{"formula": "ZnMoO4", "case": "lithium atom occupying a zinc lattice site in a sheet, sublattice concentration 1/6", "xc": "hybrid DFT (HSE06)", "calculated widest DOS gap near the Fermi level EF [eV]": 3.982, "calculated HOMO-LUMO energy gap ΔEHL [eV]": 0.259, "largest atomic spin magnetic moment [Bohr magnetons]": 0.236}
{"formula": "Ag6Ga4Al2Se5S7", "sg": "P1, No. 1", "xc": "DFT-PBEsol", "me* [m₀]": 0.13}
{"formula": "In3BiSe(010)", "sg": "P21/m, No. 11", "case": "8.9 Å thick film", "xc": "hybrid DFT (HSE06)", "remark": "doubtful: it includes the strain energy of another functional's geometry", "surface energy γ [J/m^2]": 0.23}
{"formula": "CaRuPd2Ga4", "sg": "R-3m, No. 166", "case": "neutral gallium antisite on the palladium site, 32 atoms/cell", "xc": "hybrid DFT (HSE06)", "near-Fermi-level density of states (DOS, window half-width ≈ 0.4 eV) [states/eV per atom]": 0.288}